corundum V2O3 (R-3c), -2% biaxial strain in the (10-10) plane by DFT-r2SCAN (remark: doubtful: the cells may be in different spin or electronic states, so their differences needn't come from the stated change) → total magnetic moment per atom 0.52 μB/atom
CoCuIn2 (P-6m2), at 6 GPa by revPBE → total magnetic moment per atom 0.20 μB/atom
FeLa$_{2}$MnO$_{6}$ (P4/mmm, tetragonal) by vdW-DF-cx → total magnetic moment per atom 0.64 μB/atom
Co$_{5}$Mn$_{2}$Ni (P4/mmm, tetragonal) by DFT-PBEsol (remark: doubtful) → total magnetic moment per atom 0.58 μB/atom